Computed values

Crystal	Symmetry	System	Theory	Remark	Result
SiCl3⁻ + SiH3⁺ ion-pair channel of gas-phase Si(SiH3)Cl3 under electron impact	-	-	CCSD(T)//ωB97X-D3(BJ)	not checked against measurements	thermochemical threshold energy at 0 K 8.51 eV
(110) face of silicon capped with hydrogen atoms	-	reaction AsH3(g) + H* → AsH2* + H2(g) (exchange with a surface group; the two bonds swap partners) at a surface Si atom, 1.25 nm² surface cell	transition-state theory on ωB97M-V//r²SCAN+rVV10 with a CCSD(T) cluster correction	not checked against measurements	log10 of the rate of crossing the barrier in s⁻¹ (from the gas at 1 Torr, per free site, 400 °C) -13.9; log10 of the rate of crossing the barrier in s⁻¹ (from the gas at 1 Torr, per free site, 600 °C) -9.9; log10 of the rate of crossing the barrier in s⁻¹ (from the gas at 1 Torr, per free site, 800 °C) -7.4; log10 of the rate of crossing the barrier in s⁻¹ (from the gas at 1 Torr, per free site, 1000 °C) -5.6
beta-Si3N4	P63/m	vacancy of Si, charge -3, spin 1/2, about Cs symmetry, nucleus: N with 3 Si at 1.72 to 1.78 Å, 2.83 Å from the atom with the most spin	r²SCAN on HSE06 geometries	-	quadrupole coupling eQVzz/h of ¹⁴N -2.69 MHz; net spin on the atom (in its Voronoi cell) 0.014 electrons
gas-phase reaction Al(Me-amd)I2 → AlI2 + Me-amd	-	Me-amd: N,N'-dimethylacetamidinate	r²SCAN-D4//PBE0-D3(BJ)	not checked against measurements	reaction enthalpy at 298 K 468.9 kJ/mol
O vacancy with two H inside, in amorphous GaZnO (cation ratio Ga:Zn = 5:1)	-	mean across sites, EF at CBM, reservoirs ½O2 and ½H2	HSE06 (relaxed in HSE06)	a learned potential made the glass; not checked against measurements	formation energy (charge +2) 4.35 eV; formation energy (charge 0) 4.06 eV
amorphous SiO2 with 4.1 OH/nm²	-	reaction O-H* + AlMe3 → O-AlMe2* + CH4 (AlMe3 = trimethylaluminium) at a full inhibitor layer of (dimethylamino)trimethylsilane (bound by SiMe3(NMe2) + H* → SiC3H9* + C2H7N; 2.8 per nm²), less one molecule per cell,, cell footprint 1.45 nm², gas pressure set to 10 Pa	transition-state theory on r²SCAN+rVV10	not checked against measurements; one patch of a glass that a learned potential made; the slab has a lower form; with estimated vibrations	log10 of the net rate per site in s⁻¹, ignoring competing reactions (150 °C) 1.9; log10 of the net rate per site in s⁻¹, ignoring competing reactions (250 °C) 1.1; log10 of the net rate per site in s⁻¹, ignoring competing reactions (350 °C) 0.7
HF on hydroxylated anatase TiO2(001) with 4.7 terminal OH per nm²	-	not dissociated, surface concentration 0.78E14 cm-2	RPA+rSE@PBEsol//r²SCAN+rVV10	not checked against measurements; the real surface's reconstruction is left out; at best metastable, as a reacted form is lower in r2SCAN+rVV10	adsorption energy (negative if bound) -0.61 eV
the reaction OSiO* → SiO* + O* on Si-terminated C54-TiSi2(111)	-	-	harmonic transition-state theory on optB88-vdW//rev-vdW-DF2	the same calculation in rev-vdW-DF2 missed its lab check on barriers; the surface itself rearranges; a lower minimum than the products' lies just after the saddle	log10 of the backward rate constant in s⁻¹ (300 °C, per site at unit coverages) 10.2
a-InGaZnO (In:Ga:Zn = 1:1:2)	-	Ga atom (neighbours O at 1.79, 1.81 and 1.82 Å; nearest metal In at 2.85 Å; 1.85 Å from the defect) with the most spin in its sphere at an O vacancy (charge +1; the missing O was bonded to 1 In and 2 Ga; nearest metals Ga at 1.8 Å, In at 2.3 Å, Ga at 3.0 Å, Zn at 3.1 Å and Ga at 3.4 Å)	HSE06 on r²SCAN geometries	a learned potential made the glass; it may ionize in a larger cell; this form is never the stable one in HSE06	net s spin on the atom (in its PAW sphere) 0.060 electrons; net p spin on the atom (in its PAW sphere) 0.071 electrons; net d spin on the atom (in its PAW sphere) 0.014 electrons
zinc-blende SiGe	-	complex formed by a H interstitial defect and a P-for-Si substitution (H_i–P_Si), an ordered alloy, charge +1, spin 1/2, about C3v symmetry, nucleus: P with 1 H at 1.50 Å and 3 Ge at 2.37 to 2.38 Å, part of the defect, 3.35 Å from the atom with the most spin	DD-PBE0 on HSE06 geometries	this charge is never the stable one; the isotropic part lacks core polarization	isotropic ³¹P hyperfine coupling a 373 MHz; axial ³¹P hyperfine coupling b (A∥ = a + 2b) 73.1 MHz
Al(C2H5)(acac)* decomposition to Al(C2H5)* and acac* over Al/Ir-terminated IrAl(110)	-	acac: acetylacetonate	rev-vdW-DF2	this method puts whole depositions too far uphill	reaction energy (each species adsorbed separately) 0.88 eV
Ba-deficient perovskite BaTiO3 with 1 Ba-site vacancy and 1 Ba-site Ti per 8 f.u.	-	lowest-energy configuration found, zero stress, space group Pm, pseudocubic axes with a ≤ b ≤ c	r²SCAN+rVV10	this method missed its lab check; the cell is polar, so this may be a frozen ferroelectric's response	soft-mode frequency along a 22 cm-1; soft-mode frequency along b 187 cm-1; soft-mode frequency along c 166 cm-1; soft-mode share of the ionic permittivity along a 0.73; soft-mode share of the ionic permittivity along b 0.35; soft-mode share of the ionic permittivity along c 0.23
O interstitial in an amorphous In-Zn mixed oxide (In:Zn = 1:3 by moles of metal)	-	at a site where it rests at charge 0 as a peroxide ion, with O bonded to Zn at 2.08 Å, In at 2.27 Å, and O bonded to Zn at 2.02 Å, Zn at 2.02 Å, Zn at 2.05 Å	HSE06	a learned potential made the glass; not checked against measurements, and a related check on crystals missed; a single hole may be bound too weakly; one site in one model; includes a lasting rearrangement of the glass	transition level below conduction band (0/-1) 0.08 eV; transition level below conduction band (-1/-2) 1.15 eV; transition level above valence band (0/-1) 1.85 eV; transition level above valence band (-1/-2) 0.79 eV
the gas-phase dissociation ZrF(NMe2)⁻ → ZrF + NMe2⁻	-	-	ωB97M-V//ωB97X-D3(BJ)	not checked against measurements; a ground state's spin is unsure	dissociation energy at 0 K 3.97 eV
the gas-phase ion-pair formation e⁻ + MoH3 → MoH2⁺ (rearranged) + H⁻ + e⁻	-	-	ωB97M-V//ωB97X-D3(BJ)	not checked against measurements	thermochemical threshold energy at 0 K 8.69 eV
self-trapped holes (a peroxide at charge +2) in amorphous In-Ga-Zn oxide (In:Ga:Zn = 10:1:1)	-	on atoms within a few Å of an O site at the top of the valence band, originally bonded to Zn at 1.99 Å, In at 2.00 Å, In at 2.05 Å, Fermi level at the conduction band minimum, against the perfect film	HSE06	a learned potential made the glass; not checked against measurements, and a related check on crystals missed; one site in one model; includes a lasting rearrangement of the glass	formation energy (charge +2) 2.54 eV